Simulation summary

- chalcopyrite magnesium silicon phosphide [I-42d]: HSE06 calculated electronic band gap 1.99 eV; vs lab value: band gap = 2.03 eV (chalcopyrite)
- monoclinic PdTiS2 [C2/m]: r²SCAN+rVV10 calculated electronic band gap 0.00 eV
- tetragonal CuSiP2 [I-42d]: r2SCAN calculated electronic band gap 0.00 eV
- Zn4SiN4 [P21/m]: r2SCAN calculated electronic band gap 1.16 eV